Computed values

compound  space group  theory  net moment [μB/atom]
VPt₉Al₂  P4/mmm  r2SCAN  0.1
ScMnRu  Imma  r2SCAN  0.0
NbVSnC  P3̄m1  r2SCAN  0.0
Fe₅Si  P3̄m1  r2SCAN  2.1
Ba₅CaMg₃  P6₃/mcm  r2SCAN  0.1
Ba₃PuNb₂O₉  P3̄m1  r²SCAN+U  0.0
V₃Mo₃Al₂  R32  r2SCAN  0.1
Mn₂Pd₃Ge  C2/m  r2SCAN  0.0
Fe2Rh5Ir2  P-1  r2SCAN  0.0
C₆H₄CuN₂O₁₀  C2/c  r²SCAN+U+rVV10  0.0
NiC4O4·6H2O  P21/c  r²SCAN+U+rVV10  0.1
MnZn₅  Cmmm  r2SCAN  0.0